At the optPBE-vdW level, HfZrS2Te2 [P3m1] shows an elastic constant C33 of 25.26 GPa, an elastic constant C44 of 4.26 GPa and a Poisson's ratio (Hill average) of 0.273.
At the hybrid DFT (HSE06) level, Hf2RuAl3 [R-3m] shows an elastic constant C33 of 306.1 GPa, an elastic constant C44 of 110.9 GPa, a Poisson's ratio (Hill average) of 0.241, a longitudinal speed of sound in a polycrystal of 5.639 km/s, a transverse speed of sound in a polycrystal of 3.292 km/s and an elastic Debye temperature of 425.4 K.
At the DFT (PBEsol) level, Al8As7Sb [P-4m2] shows an elastic constant C33 of 102.8 GPa, an elastic constant C44 of 49.04 GPa, a Poisson's ratio (Hill average) of 0.269, a Vickers hardness (empirical estimate) of 5.729 GPa, a longitudinal speed of sound in a polycrystal of 5.620 km/s and a transverse speed of sound in a polycrystal of 3.162 km/s.
At the hybrid DFT (HSE06) level, SrTi2Ir3 [P4/mmm] shows an elastic constant C33 of 289.8 GPa, an elastic constant C44 of 57.27 GPa, a Poisson's ratio (Hill average) of 0.291, a longitudinal speed of sound in a polycrystal of 4.544 km/s, a transverse speed of sound in a polycrystal of 2.467 km/s and an elastic Debye temperature of 317.8 K.
At the DFT (PBEsol) level, MgBe2P2 [P-3m1] shows an elastic constant C33 of 184.1 GPa, an elastic constant C44 of 42.40 GPa, a Poisson's ratio (Hill average) of 0.234, a longitudinal speed of sound in a polycrystal of 8.403 km/s, a transverse speed of sound in a polycrystal of 4.954 km/s and an elastic Debye temperature of 677.0 K.
At the hybrid DFT (HSE06) level, TaPt3Zn2 [P4/mmm] shows an elastic constant C33 of 264.2 GPa, an elastic constant C44 of 101.1 GPa, a Poisson's ratio (Hill average) of 0.302, a longitudinal speed of sound in a polycrystal of 4.416 km/s, a transverse speed of sound in a polycrystal of 2.354 km/s and an elastic Debye temperature of 318.0 K.
According to DFT (r2SCAN), Sr5CaMg2Ag4 [I4/mmm] has an elastic constant C33 of 34.42 GPa, an elastic constant C44 of 14.10 GPa, a Poisson's ratio (Hill average) of 0.310, a longitudinal speed of sound in a polycrystal of 3.176 km/s, a transverse speed of sound in a polycrystal of 1.665 km/s and an elastic Debye temperature of 176.2 K.
At the DFT (r2SCAN) level, chalcopyrite BeSiAs2 [I-42d] shows an elastic constant C33 of 149.3 GPa, an elastic constant C44 of 77.74 GPa, a Poisson's ratio (Hill average) of 0.198, a longitudinal speed of sound in a polycrystal of 6.430 km/s, a transverse speed of sound in a polycrystal of 3.947 km/s and an elastic Debye temperature of 486.3 K.
According to DFT (PBEsol), Y2Sc2Sn2N [I4/mmm] has an elastic constant C33 of 166.9 GPa, an elastic constant C44 of 30.93 GPa, a Poisson's ratio (Hill average) of 0.259, a longitudinal speed of sound in a polycrystal of 5.209 km/s, a transverse speed of sound in a polycrystal of 2.972 km/s and an elastic Debye temperature of 353.3 K.
At the DFT (PBEsol) level, Nb5Ag [P4/mmm] shows an elastic constant C33 of 232.3 GPa, an elastic constant C44 of 24.78 GPa, a Poisson's ratio (Hill average) of 0.395, a longitudinal speed of sound in a polycrystal of 4.963 km/s, a transverse speed of sound in a polycrystal of 2.066 km/s and an elastic Debye temperature of 268.0 K.
According to DFT-LDA, MgAs2O6 [P-31m] has an elastic constant C33 of 199.1 GPa, an elastic constant C44 of 66.57 GPa, a Poisson's ratio (Hill average) of 0.255, a longitudinal speed of sound in a polycrystal of 7.340 km/s, a transverse speed of sound in a polycrystal of 4.212 km/s and an elastic Debye temperature of 653.2 K.
According to DFT-LDA, BiSbAs2 [R3m] has an elastic constant C33 of 47.69 GPa, an elastic constant C44 of 9.19 GPa and a Poisson's ratio (Hill average) of 0.306.
At the HSE03 level, PtPbBiO6 [P312] shows an elastic constant C33 of 105.0 GPa, an elastic constant C44 of 53.46 GPa, a Poisson's ratio (Hill average) of 0.291, a longitudinal speed of sound in a polycrystal of 4.332 km/s, a transverse speed of sound in a polycrystal of 2.350 km/s and an elastic Debye temperature of 325.9 K.
At the DFT (PBEsol) level, Ga5AlN4As2 [P3m1] shows an elastic constant C33 of 220.3 GPa, an elastic constant C44 of 47.99 GPa, a Poisson's ratio (Hill average) of 0.312, a longitudinal speed of sound in a polycrystal of 5.810 km/s, a transverse speed of sound in a polycrystal of 3.035 km/s and an elastic Debye temperature of 414.8 K.
At the PBE0 level, Ag2MgSnCl6 [R3] shows an elastic constant C33 of 44.17 GPa, an elastic constant C44 of 9.85 GPa, a Poisson's ratio (Hill average) of 0.388, a longitudinal speed of sound in a polycrystal of 3.628 km/s, a transverse speed of sound in a polycrystal of 1.550 km/s and an elastic Debye temperature of 178.2 K.
At the CAM-B3LYP level, LaGe2NbO8 [I-4] shows an elastic constant C33 of 234.0 GPa, an elastic constant C44 of 36.37 GPa, a Poisson's ratio (Hill average) of 0.355, a longitudinal speed of sound in a polycrystal of 6.749 km/s, a transverse speed of sound in a polycrystal of 3.203 km/s and an elastic Debye temperature of 477.8 K.
According to DFT (PBEsol), Cs2Sr2BiAs [P4mm] has an elastic constant C33 of 27.94 GPa, an elastic constant C44 of 4.01 GPa, a Poisson's ratio (Hill average) of 0.302, a longitudinal speed of sound in a polycrystal of 2.405 km/s, a transverse speed of sound in a polycrystal of 1.280 km/s and an elastic Debye temperature of 120.5 K.
According to DFT (PBEsol), KInCl3 [R3] has an elastic constant C33 of 18.76 GPa, an elastic constant C44 of 8.98 GPa, a Poisson's ratio (Hill average) of 0.356, a longitudinal speed of sound in a polycrystal of 3.103 km/s, a transverse speed of sound in a polycrystal of 1.468 km/s and an elastic Debye temperature of 156.9 K.
According to DFT (PBEsol), ScRhGaAl4 [P4/mmm] has an elastic constant C33 of 199.2 GPa, an elastic constant C44 of 69.44 GPa, a Poisson's ratio (Hill average) of 0.240, a longitudinal speed of sound in a polycrystal of 6.496 km/s, a transverse speed of sound in a polycrystal of 3.801 km/s and an elastic Debye temperature of 492.1 K.
According to DFT (PBEsol), La2Ni2AlSi [P4mm] has an elastic constant C33 of 77.85 GPa, an elastic constant C44 of 12.32 GPa, a Poisson's ratio (Hill average) of 0.334, a longitudinal speed of sound in a polycrystal of 3.924 km/s, a transverse speed of sound in a polycrystal of 1.960 km/s and an elastic Debye temperature of 240.7 K.
According to DFT (PBEsol), Y6MoO12 [R-3] has an elastic constant C33 of 265.0 GPa, an elastic constant C44 of 75.34 GPa, a Poisson's ratio (Hill average) of 0.304, a longitudinal speed of sound in a polycrystal of 6.730 km/s, a transverse speed of sound in a polycrystal of 3.569 km/s and an elastic Debye temperature of 502.1 K.
At the DFT (PBEsol) level, BaPtZn2Sn [I4mm] shows an elastic constant C33 of 98.33 GPa, an elastic constant C44 of 23.66 GPa, a Drude plasma energy (mean over directions) of 4.145 eV, a Drude plasma energy (in the basal plane) of 4.123 eV, a Drude plasma energy (along c) of 4.188 eV and a resistivity times mean free path, ρλ (mean over directions) of 18.60 10⁻¹⁶ Ω m².
At the rev-vdW-DF2 level, Sb2S2Te [R-3m] shows an elastic constant C33 of 38.45 GPa, an elastic constant C44 of 26.94 GPa and a Poisson's ratio (Hill average) of 0.239.
At the DFT (PBEsol) level, Ca3Au2 [P-3m1] shows an elastic constant C33 of 58.27 GPa, an elastic constant C44 of 19.63 GPa, a Drude plasma energy (mean over directions) of 3.603 eV, a Drude plasma energy (in the basal plane) of 3.419 eV, a Drude plasma energy (along c) of 3.945 eV and a resistivity times mean free path, ρλ (mean over directions) of 17.72 10⁻¹⁶ Ω m².
According to BEEF-vdW, Li2MgCdN2 [R3m] has an elastic constant C33 of 121.6 GPa, an elastic constant C44 of 73.45 GPa, a Poisson's ratio (Hill average) of 0.256, a longitudinal speed of sound in a polycrystal of 6.136 km/s, a transverse speed of sound in a polycrystal of 3.516 km/s and an elastic Debye temperature of 510.8 K.
At the DFT (PBEsol) level, Ti2MoAlC2 [P63mc] shows an elastic constant C33 of 343.3 GPa, an elastic constant C44 of 153.7 GPa, a Poisson's ratio (Hill average) of 0.201, a longitudinal speed of sound in a polycrystal of 8.377 km/s, a transverse speed of sound in a polycrystal of 5.127 km/s and an elastic Debye temperature of 733.4 K.
At the DFT (PBEsol) level, LaIrNi [P-6m2] shows an elastic constant C33 of 153.0 GPa, an elastic constant C44 of 33.86 GPa, a Drude plasma energy (mean over directions) of 1.672 eV, a Drude plasma energy (in the basal plane) of 1.509 eV, a Drude plasma energy (along c) of 1.958 eV and a resistivity times mean free path, ρλ (mean over directions) of 52.93 10⁻¹⁶ Ω m².
At the DFT (PBEsol) level, YHfNi4Ga2 [P-6m2] shows an elastic constant C33 of 182.7 GPa, an elastic constant C44 of 49.87 GPa, a Poisson's ratio (Hill average) of 0.319, a longitudinal speed of sound in a polycrystal of 4.834 km/s, a transverse speed of sound in a polycrystal of 2.493 km/s and an elastic Debye temperature of 338.0 K.
According to DFT (PBEsol), Ca4SrO5 [I4/m] has an elastic constant C33 of 215.0 GPa, an elastic constant C44 of 70.35 GPa, a Poisson's ratio (Hill average) of 0.225, a longitudinal speed of sound in a polycrystal of 7.385 km/s, a transverse speed of sound in a polycrystal of 4.399 km/s and an elastic Debye temperature of 598.7 K.
According to DFT (PBEsol), SrCdNBr [R-3m] has an elastic constant C33 of 104.1 GPa, an elastic constant C44 of 16.58 GPa, a Poisson's ratio (Hill average) of 0.323, a longitudinal speed of sound in a polycrystal of 4.030 km/s, a transverse speed of sound in a polycrystal of 2.063 km/s and an elastic Debye temperature of 251.5 K.
At the DFT (r2SCAN) level, TaZrB4 [P6/mmm] shows an elastic constant C33 of 460.9 GPa, an elastic constant C44 of 251.0 GPa, a Poisson's ratio (Hill average) of 0.176, a longitudinal speed of sound in a polycrystal of 8.036 km/s, a transverse speed of sound in a polycrystal of 5.036 km/s and an elastic Debye temperature of 775.2 K.
According to DFT (PBEsol), BaY2O2 [I4/mmm] has an elastic constant C33 of 52.11 GPa, an elastic constant C44 of 7.49 GPa, a Drude plasma energy (mean over directions) of 1.770 eV, a Drude plasma energy (in the basal plane) of 1.945 eV, a Drude plasma energy (along c) of 1.353 eV and a resistivity times mean free path, ρλ (mean over directions) of 36.68 10⁻¹⁶ Ω m².